Calculated properties

Crystal, System, Theory, Remark, Result
the gas-phase protolysis Mo(NH2)F5 + NH3 → Mo(NH2)2F4 + HF, -, ωB97M-V//ωB97X-D3(BJ), this method missed its lab check on activation energies, H(TS) − H(separated reactants) at 298 K on the singlet (S = 0) surface 35.9 kJ mol⁻¹
the gas-phase protolysis BI(CH3)2 + HI → BI2CH3 + CH4, -, ωB97M-V//ωB97X-D3(BJ), this method missed its lab check on activation energies, H(TS) − H(separated reactants) at 298 K on the singlet (S = 0) surface 98.2 kJ mol⁻¹
the gas-phase addition MoO2(acac)2 + NH3 → Mo(NH2O)(acac)2(OH), acac: acetylacetonate, r2SCAN-D4//ωB97X-D3(BJ), not checked against measurements, 298 K activation enthalpy for the triplet channel measured from the separated-reactant asymptote 277.4 kJ mol⁻¹
abstraction reaction TaF5 + GeH3 → TaF4 + GeH3F in the gas phase, -, CCSD(T)//ωB97X-D3(BJ), "the same calculation in ωB97M-V missed its lab check on activation energies; the saddle lies below the separated products; strong spin-orbit coupling is left out; its basis overbinds saddles with such heavy atoms, so the barrier is probably too low", enthalpy barrier at 298 K with respect to the free reactants on the doublet potential energy surface 47.1 kJ mol⁻¹
the gas-phase reaction Ru(C2H5)Cp(CO)2 + Si(OH)(NH2)3 → Ru(OSi(NH2)3)Cp(CO)2 + C2H6, second reactant: a molecular model of a silanol on nitride; surface modeled: silicon nitride, PW6B95-D3(BJ)//ωB97X-D3(BJ), "not checked against measurements; another of the model's groups binds in the highest saddle, which may lie too low", H(TS) − H(separated reactants) at 298 K on the singlet (S = 0) surface 152.7 kJ mol⁻¹
ligand-exchange pathway from TaH(CH3O)4 + SiH4 to TaH2(CH3O)3 + SiH3OCH3 in the gas phase, -, ωB97M-V//ωB97X-D3(BJ), not checked against measurements; the saddle lies below the separated products, H(TS) − H(separated reactants) at 298 K on the singlet (S = 0) surface 34.1 kJ mol⁻¹
the gas-phase protolysis AlCl3 + PH3 → Al(PH2)Cl2 + HCl, -, PBE0-D3(BJ)//ωB97X-D3(BJ), the same calculation in ωB97M-V missed its lab check on activation energies; the saddle lies below the separated products, H(TS) − H(separated reactants) at 298 K on the singlet (S = 0) surface 65.0 kJ mol⁻¹
gas-phase conversion of WOF4 to WO(N(CH3)2)F3 by SiH3N(CH3)2 with SiH3F as the byproduct, -, ωB97M-V//ωB97X-D3(BJ) (ωB97X-V for some structures), not checked against measurements, H(TS) − H(separated reactants) at 298 K on the singlet (S = 0) surface -30.9 kJ mol⁻¹